DFT results

Compound, Space group, Functional, Result
rhombohedral CdNi2TeO6, R3, HSE06, "Λ_50 at 300 K (phonon BTE, HSE06) 51.1 nm; four-phonon scattering rate normalized to the total rate for heat-carrying phonons at 300 K (BTE at the HSE06 level) 5.3 %"
orthorhombic CaTi2O4, Cmcm, HSE06, "Λ_50 at 300 K (phonon BTE, HSE06) 36.1 nm; four-phonon scattering rate normalized to the total rate for heat-carrying phonons at 300 K (BTE at the HSE06 level) 7.3 %"
cubic Mg3NiO4, Pm-3m, HSE06, "Λ_50 at 300 K (phonon BTE, HSE06) 198.7 nm; four-phonon scattering rate normalized to the total rate for heat-carrying phonons at 300 K (BTE at the HSE06 level) 6.0 %"
Lu3Os3Ga8Sb, Pm-3m, HSE06, "Λ_50 at 300 K (phonon BTE, HSE06) 24.7 nm; four-phonon scattering rate normalized to the total rate for heat-carrying phonons at 300 K (BTE at the HSE06 level) 6.7 %"
orthorhombic strontium tetraborate, Pmn2_1, HSE06, "Λ_50 at 300 K (phonon BTE, HSE06) 46.6 nm; HSE06-BTE average κ_lat at 300 K with no isotope scattering 13.08 W/(m·K); four-phonon scattering rate normalized to the total rate for heat-carrying phonons at 300 K (BTE at the HSE06 level) 4.1 %"
BaHf(BO3)2, R-3c, HSE06, "Λ_50 at 300 K (phonon BTE, HSE06) 11.8 nm; four-phonon scattering rate normalized to the total rate for heat-carrying phonons at 300 K (BTE at the HSE06 level) 22.3 %"
Ni2SiO4, Fd-3m, HSE06, "Λ_50 at 300 K (phonon BTE, HSE06) 115.9 nm; four-phonon scattering rate normalized to the total rate for heat-carrying phonons at 300 K (BTE at the HSE06 level) 3.5 %; HSE06 isotope effect P = κ_pure/κ_nat − 1 on the lattice thermal conductivity at 300 K 2.5 %"
double perovskite barium nickel tungstate, -, HSE06, "Λ_50 at 300 K (phonon BTE, HSE06) 22.3 nm; four-phonon scattering rate normalized to the total rate for heat-carrying phonons at 300 K (BTE at the HSE06 level) 7.5 %"
rhombohedral ZnMnTi2O6, R3, HSE06, "Λ_50 at 300 K (phonon BTE, HSE06) 31.7 nm; four-phonon scattering rate normalized to the total rate for heat-carrying phonons at 300 K (BTE at the HSE06 level) 13.5 %"
tetragonal NiAsO4, I4_1md, HSE06, "Λ_50 at 300 K (phonon BTE, HSE06) 23.7 nm; four-phonon scattering rate normalized to the total rate for heat-carrying phonons at 300 K (BTE at the HSE06 level) 10.5 %"
tetragonal BeZnGe2As4, I-42m, HSE06, "Λ_50 at 300 K (phonon BTE, HSE06) 278.3 nm; four-phonon scattering rate normalized to the total rate for heat-carrying phonons at 300 K (BTE at the HSE06 level) 7.5 %; HSE06 isotope effect P = κ_pure/κ_nat − 1 on the lattice thermal conductivity at 300 K 5.3 %"
triclinic InV3O8, P1, HSE06, "Λ_50 at 300 K (phonon BTE, HSE06) 21.7 nm; four-phonon scattering rate normalized to the total rate for heat-carrying phonons at 300 K (BTE at the HSE06 level) 7.0 %"
monoclinic CuMg5O6, C2/m, HSE06, "Λ_50 at 300 K (phonon BTE, HSE06) 51.9 nm; four-phonon scattering rate normalized to the total rate for heat-carrying phonons at 300 K (BTE at the HSE06 level) 7.2 %"
spinel manganese gallate, -, HSE06, "Λ_50 at 300 K (phonon BTE, HSE06) 113.5 nm; four-phonon scattering rate normalized to the total rate for heat-carrying phonons at 300 K (BTE at the HSE06 level) 3.5 %"
tetragonal La2SnSe, I4_1/amd, HSE06, "Λ_50 at 300 K (phonon BTE, HSE06) 42.6 nm; four-phonon scattering rate normalized to the total rate for heat-carrying phonons at 300 K (BTE at the HSE06 level) 15.2 %"
orthorhombic SrSi6N8, Imm2, HSE06, "Λ_50 at 300 K (phonon BTE, HSE06) 22.3 nm; HSE06-BTE average κ_lat at 300 K with no isotope scattering 14.56 W/(m·K); four-phonon scattering rate normalized to the total rate for heat-carrying phonons at 300 K (BTE at the HSE06 level) 9.1 %"
double perovskite Ba2NiMoO6, Fm-3m, HSE06, "Λ_50 at 300 K (phonon BTE, HSE06) 29.3 nm; four-phonon scattering rate normalized to the total rate for heat-carrying phonons at 300 K (BTE at the HSE06 level) 7.5 %"
trigonal CoAs2O6, P-31m, HSE06, "Λ_50 at 300 K (phonon BTE, HSE06) 41.0 nm; four-phonon scattering rate normalized to the total rate for heat-carrying phonons at 300 K (BTE at the HSE06 level) 6.0 %"
tetragonal Pd5AgTe, P4/mmm, HSE06, "Λ_50 at 300 K (phonon BTE, HSE06) 9.0 nm; four-phonon scattering rate normalized to the total rate for heat-carrying phonons at 300 K (BTE at the HSE06 level) 8.0 %"
tetragonal FeCrTeO6, P4_2nm, HSE06, "Λ_50 at 300 K (phonon BTE, HSE06) 99.3 nm; four-phonon scattering rate normalized to the total rate for heat-carrying phonons at 300 K (BTE at the HSE06 level) 2.6 %"
orthorhombic manganese orthoborate, Pnnm, HSE06, "Λ_50 at 300 K (phonon BTE, HSE06) 16.7 nm; four-phonon scattering rate normalized to the total rate for heat-carrying phonons at 300 K (BTE at the HSE06 level) 7.2 %"